{"compound": "Ga2Te5", "space_group": "C2/m", "method": "r2SCAN+rVV10", "mean on-site force constant Φii of Ga [N/m]": 120, "mean on-site force constant Φii of Te [N/m]": 90}
{"compound": "rhombohedral MgBa2B6O12", "space_group": "R-3", "method": "r2SCAN", "mean on-site force constant Φii of Ba [N/m]": 98, "mean on-site force constant Φii of Mg [N/m]": 140, "mean on-site force constant Φii of B [N/m]": 655, "mean on-site force constant Φii of O [N/m]": 397}
{"compound": "monoclinic Sc2Cu2Ge4O13", "space_group": "P2_1/m", "method": "r2SCAN", "mean on-site force constant Φii of Cu [N/m]": 212, "mean on-site force constant Φii of Sc [N/m]": 255, "mean on-site force constant Φii of Ge [N/m]": 588, "mean on-site force constant Φii of O [N/m]": 272}
{"compound": "BiScO3", "space_group": "R3c", "method": "r2SCAN", "mean on-site force constant Φii of Bi [N/m]": 182, "mean on-site force constant Φii of Sc [N/m]": 250, "mean on-site force constant Φii of O [N/m]": 152}
{"compound": "norrishite (Mn2LiKSi4O12)", "method": "r2SCAN+U", "mean on-site force constant Φii of K [N/m]": 21, "mean on-site force constant Φii of Li [N/m]": 52, "mean on-site force constant Φii of Mn [N/m]": 340, "mean on-site force constant Φii of Si [N/m]": 751, "mean on-site force constant Φii of O [N/m]": 333}
{"compound": "Ba2ZrTiO6", "space_group": "Fm-3m", "method": "r2SCAN", "mean on-site force constant Φii of Ba [N/m]": 115, "mean on-site force constant Φii of Zr [N/m]": 325, "mean on-site force constant Φii of Ti [N/m]": 279, "mean on-site force constant Φii of O [N/m]": 154}
{"compound": "orthorhombic potassium tetrabromoindate", "space_group": "Pnna", "method": "r2SCAN+rVV10", "mean on-site force constant Φii of K [N/m]": 25, "mean on-site force constant Φii of In [N/m]": 178, "mean on-site force constant Φii of Br [N/m]": 64}
{"compound": "cubic rubidium hexachloroplatinate(IV)", "space_group": "Fm-3m", "method": "r2SCAN+rVV10", "mean on-site force constant Φii of Rb [N/m]": 26, "mean on-site force constant Φii of Pt [N/m]": 435, "mean on-site force constant Φii of Cl [N/m]": 93}
{"compound": "MnSc2ZrS6", "space_group": "R3", "method": "r2SCAN", "mean on-site force constant Φii of Mn [N/m]": 65, "mean on-site force constant Φii of Sc [N/m]": 125, "mean on-site force constant Φii of Zr [N/m]": 163, "mean on-site force constant Φii of S [N/m]": 113}
{"compound": "monoclinic Sr2MgB2O6", "space_group": "C2/m", "method": "r2SCAN", "mean on-site force constant Φii of Sr [N/m]": 122, "mean on-site force constant Φii of Mg [N/m]": 164, "mean on-site force constant Φii of B [N/m]": 621, "mean on-site force constant Φii of O [N/m]": 304}
{"compound": "MgZrO3", "space_group": "R-3", "method": "r2SCAN", "mean on-site force constant Φii of Mg [N/m]": 139, "mean on-site force constant Φii of Zr [N/m]": 407, "mean on-site force constant Φii of O [N/m]": 199}
{"compound": "Cu2InAlSe4", "space_group": "I-4", "method": "r2SCAN", "mean on-site force constant Φii of Cu [N/m]": 58, "mean on-site force constant Φii of In [N/m]": 138, "mean on-site force constant Φii of Al [N/m]": 161, "mean on-site force constant Φii of Se [N/m]": 139}
{"compound": "hexagonal GaInZn2O5", "space_group": "P6_3/mmc", "method": "r2SCAN", "mean on-site force constant Φii of Zn [N/m]": 170, "mean on-site force constant Φii of In [N/m]": 267, "mean on-site force constant Φii of Ga [N/m]": 316, "mean on-site force constant Φii of O [N/m]": 207}
{"compound": "tetragonal NpOCl4", "space_group": "I4/m", "method": "r2SCAN+rVV10", "mean on-site force constant Φii of Np [N/m]": 487, "mean on-site force constant Φii of O [N/m]": 124, "mean on-site force constant Φii of Cl [N/m]": 80}
{"compound": "orthorhombic BiSrLi", "space_group": "Pnma", "method": "r2SCAN+rVV10", "mean on-site force constant Φii of Li [N/m]": 34, "mean on-site force constant Φii of Sr [N/m]": 57, "mean on-site force constant Φii of Bi [N/m]": 67}
{"compound": "trigonal Mg2SrF6", "space_group": "P-31m", "method": "r2SCAN", "mean on-site force constant Φii of Sr [N/m]": 124, "mean on-site force constant Φii of Mg [N/m]": 213, "mean on-site force constant Φii of F [N/m]": 110}
{"compound": "orthorhombic C8H5KO4", "space_group": "Pca2_1", "method": "r2SCAN+rVV10", "mean on-site force constant Φii of K [N/m]": 43, "mean on-site force constant Φii of H [N/m]": 218, "mean on-site force constant Φii of C [N/m]": 805, "mean on-site force constant Φii of O [N/m]": 444}
{"compound": "monoclinic Al2SrTeO6", "space_group": "C2/c", "method": "r2SCAN", "mean on-site force constant Φii of Sr [N/m]": 140, "mean on-site force constant Φii of Al [N/m]": 423, "mean on-site force constant Φii of Te [N/m]": 453, "mean on-site force constant Φii of O [N/m]": 245}
{"compound": "hexagonal potassium diselenide", "space_group": "P-62m", "method": "r2SCAN+rVV10", "mean on-site force constant Φii of K [N/m]": 34, "mean on-site force constant Φii of Se [N/m]": 80}
{"compound": "orthorhombic strontium cerate", "space_group": "Pnma", "method": "r2SCAN", "mean on-site force constant Φii of Sr [N/m]": 103, "mean on-site force constant Φii of Ce [N/m]": 295, "mean on-site force constant Φii of O [N/m]": 111}
{"compound": "Ba3Hf2ZrO9", "space_group": "P-3m1", "method": "r2SCAN", "mean on-site force constant Φii of Ba [N/m]": 96, "mean on-site force constant Φii of Hf [N/m]": 361, "mean on-site force constant Φii of Zr [N/m]": 348, "mean on-site force constant Φii of O [N/m]": 164}
{"compound": "trigonal RbFeS2O8", "space_group": "P-3", "method": "r2SCAN+U", "mean on-site force constant Φii of Rb [N/m]": 30, "mean on-site force constant Φii of Fe [N/m]": 252, "mean on-site force constant Φii of S [N/m]": 1211, "mean on-site force constant Φii of O [N/m]": 364}
{"compound": "monoclinic barium metasilicate", "space_group": "C2/c", "method": "r2SCAN", "mean on-site force constant Φii of Ba [N/m]": 105, "mean on-site force constant Φii of Si [N/m]": 737, "mean on-site force constant Φii of O [N/m]": 291}
{"compound": "monoclinic Ag4K2S3", "space_group": "C2/m", "method": "r2SCAN", "mean on-site force constant Φii of K [N/m]": 31, "mean on-site force constant Φii of Ag [N/m]": 52, "mean on-site force constant Φii of S [N/m]": 78}